Simulation summary

## (10-11) GaAg3Au3 surface in P6_3/m, no. 176, film thickness 7.6 Å
DFT-HSE06 results
remark: doubtful: it includes the strain energy of another functional's geometry
surface energy: 1.04 J/m2

## (110) Ga2NiCa surface in Cmcm, no. 63, film thickness 3.7 Å
vdW-DF results
remark: doubtful
density of states within about 0.2 eV of the Fermi level: 0.563 states/eV per atom

## AlInZrHf in P4mm, no. 99, Cd replacing In, substituted fraction x = 1/8
DFT-r2SCAN results
lattice constant a: 3.046 Å
lattice constant c: 8.721 Å
mean distance from the doped site to its 12 nearest neighbours: 3.131 Å
change in volume per atom: -0.150 %

## CoNi2Cu2Al5 in P4mm
PET-OMat-S (machine-learned potential) results
volume: 12.4 Å³/atom

## PtSeTe in C2/m, no. 12, neutral Se monovacancy, relative to the pure elements, supercell of 36 atoms
DFT-r2SCAN results
remark: doubtful: it includes the strain energy of another functional's geometry
formation energy: 1.74 eV

## (110) GaCoTi2 surface in P4/mmm, no. 123, film thickness 3.9 Å
DFT-r2SCAN results
surface energy: 1.75 J/m2

## Cu2CoRuTi4 in P4mm, no. 99
DFT-PBEsol results
density of states within about 0.2 eV of the Fermi level: 0.773 states/eV per atom
spin polarisation near the Fermi level: -3.53 %
largest spin moment on one atom: 0.990 μB

## La4Cu6ZnCdSn8 in I-42m
DFT-r2SCAN results
calculated band gap: 0.00 eV

## (110) InAuMg surface in F-43m, no. 216, film thickness 6.8 Å
DFT (LDA) results
remark: doubtful: it includes the strain energy of another functional's geometry
surface energy: 1.08 J/m2

## (10-10) Ga3RuCa2 surface in P6_3/mmc, no. 194, film thickness 14.2 Å
DFT-HSE06 results
remark: doubtful: it includes the strain energy of another functional's geometry
surface energy: 0.84 J/m2

## TaNb5C6 in R32, S substituting for C (site 3 of 3), 1 in 12
DFT (LDA) results
density of states within about 0.4 eV of the Fermi level: 0.474 states/eV per atom

## Sn3NiIr2Sc3 in P-62m, no. 189
PET-OMat-S (machine-learned potential) results
bulk modulus: 119 GPa

## AlGa4Pd in I4/mcm, no. 140, In replacing Pd, substituted fraction x = 1/4
DFT-PBEsol results
remark: doubtful
density of states within about 0.4 eV of the Fermi level: 0.294 states/eV per atom

## Mg2LaAs2 in P-3m1, (10-11) surface, 10.0 Å film
DFT-HSE06 results
work function: 4.46 eV

## Al5InP4Sb2 in P3m1, no. 156, Ga replacing Al (site 1 of 5), substituted fraction x = 1/15
r2SCAN+SOC results
density of states within about 0.4 eV of the Fermi level: 0.098 states/eV per atom

## AgBiCr2O8 in I-4, W substituting for Cr (site 1 of 2), 1 in 8
DD-r2SCANH results
calculated widest gap near the Fermi level: 2.610 eV
calculated gap between filled and empty levels: 2.610 eV